First-principles data

the reaction of SiF(CH₃)₃ with HF to form SiF₂(CH₃)₂ and CH₄ in the gas phase was studied in PBE0-D3(BJ)//ωB97X-D3(BJ), where its reaction enthalpy at 298 K equals -149.3 kJ/mol.